Calculated properties

* YAl3N4 (space group Pm-3m): GGA-PBEsol (remark: doubtful: the cell and its end members may not have kept one structure) mixing energy relative to YN and AlN in the Fm-3m structure 430.8 meV/atom